* initially bare Al(110), then modified (added Br: 6.7 per nm²), recoil ejection of Al from the surface, kick along the outward normal to the Al atom, which has 7 Al-Al and 2 Al-Br bonds to the surface and lies 2.24 Å below the highest atom, 0.90 nm² cell at 0 K, one trajectory after a recoil of 9.541 eV, the departing fragment being the kicked atoms with any ligands that hung on them, less any that have broken away: r2SCAN molecular dynamics total on-site magnetic moment of the departing fragment's atoms at 239.16 fs 0.00 Bohr magnetons, total on-site magnetic moment of the departing fragment's atoms at 256.16 fs 0.12 Bohr magnetons
* amorphous HfO2 with 6.7 OH per nm², then modified (added HCl: 6.7 per nm²), recoil ejection of H3O from the surface, kick along the outward normal to the group H3O as a whole, which has no covalent bonds to the surface and whose O lies 0.41 Å below the highest atom, 1.19 nm² cell at 0 K, one trajectory after a recoil of 3.361 eV, the departing fragment being the kicked atoms with any ligands that hung on them, less any that have broken away: r2SCAN molecular dynamics (remark: may be off, as the trajectory didn't conserve energy well; a learned potential made the glass) total on-site magnetic moment of the departing fragment's atoms at 8.8 fs 0.00 Bohr magnetons, total on-site magnetic moment of the departing fragment's atoms at 18.9 fs 0.00 Bohr magnetons, total on-site magnetic moment of the departing fragment's atoms at 29.31 fs 0.00 Bohr magnetons, total on-site magnetic moment of the departing fragment's atoms at 43.31 fs 0.00 Bohr magnetons, total on-site magnetic moment of the departing fragment's atoms at 66.65 fs 0.00 Bohr magnetons, total on-site magnetic moment of the departing fragment's atoms at 86.06 fs 0.00 Bohr magnetons
* rearranged form of amorphous Al2O3 with F, then modified (O replaced by 2 F: 1.8 per nm²), recoil ejection of AlF from the surface, AlF given 13.15 eV along the outward surface normal as one unit, bound by 1 Al-O and 3 Al-F bonds, Al 1.46 Å beneath the top atom, 1.11 nm² cell, T = 0 K, one MD run, leaving fragment counted as the kicked atoms and any ligands that stayed on them, without those that detached: r2SCAN molecular dynamics (remark: a learned potential made the glass) total on-site magnetic moment of the departing fragment's atoms at 7.32 fs 0.00 Bohr magnetons, total on-site magnetic moment of the departing fragment's atoms at 15.04 fs 0.00 Bohr magnetons, total on-site magnetic moment of the departing fragment's atoms at 23.94 fs 0.00 Bohr magnetons, total on-site magnetic moment of the departing fragment's atoms at 38.11 fs 0.00 Bohr magnetons, total on-site magnetic moment of the departing fragment's atoms at 55.69 fs 0.07 Bohr magnetons, total on-site magnetic moment of the departing fragment's atoms at 76.81 fs 0.22 Bohr magnetons
* initially bare amorphous InGaZnO4, then modified (added HF: 3.4 per nm²), recoil ejection of InF from the surface, kick along the outward normal to the group InF as a whole, which has 4 In-O bonds to the surface and whose In lies 1.92 Å below the highest atom, 1.16 nm² cell at 0 K, one trajectory after a recoil of 13.99 eV, the departing fragment being the kicked atoms with any ligands that hung on them, less any that have broken away: r2SCAN molecular dynamics (remark: a learned potential made the glass) total on-site magnetic moment of the departing fragment's atoms at 119.8 fs 0.38 Bohr magnetons, total on-site magnetic moment of the departing fragment's atoms at 157.3 fs 0.46 Bohr magnetons, total on-site magnetic moment of the departing fragment's atoms at 196.3 fs 0.36 Bohr magnetons
* surface obtained by adding 10.7 H atoms per nm² to bare Mo(110), recoil ejection of MoH from the surface, recoil of 8.915 eV along the outward normal given to the entire MoH group with the ligands it shares with neighbours, 10 Mo–Mo, 2 Mo–H and 2 H–Mo bonds to the surface, Mo 1.06 Å beneath the top atom, cell area 0.84 nm², 0 K, one trajectory, leaving fragment counted as the kicked atoms and ligands that stayed on, excluding any that detached: r2SCAN molecular dynamics total on-site magnetic moment of the departing fragment's atoms at 132.98 fs 4.45 Bohr magnetons, total on-site magnetic moment of the departing fragment's atoms at 170.59 fs 4.52 Bohr magnetons, total on-site magnetic moment of the departing fragment's atoms at 207.7 fs 4.55 Bohr magnetons
* dimerized Si0.5Ge0.5(100) (2×1) precovered with one H per dimer atom and loaded with an additional 4.9 HCl per nm², recoil ejection of Cl from the surface, kick along the outward normal to the Cl atom, which has 1 Cl-Si bond to the surface and is outermost, 1.22 nm² cell at 0 K, one trajectory after a recoil of 4.294 eV, the departing fragment being the kicked atoms with any ligands that hung on them, less any that have broken away: r2SCAN molecular dynamics total on-site magnetic moment of the departing fragment's atoms at 10.64 fs 0.00 Bohr magnetons, total on-site magnetic moment of the departing fragment's atoms at 23.37 fs 0.00 Bohr magnetons, total on-site magnetic moment of the departing fragment's atoms at 38.77 fs 0.00 Bohr magnetons, total on-site magnetic moment of the departing fragment's atoms at 80.57 fs 0.07 Bohr magnetons, total on-site magnetic moment of the departing fragment's atoms at 131.17 fs 0.08 Bohr magnetons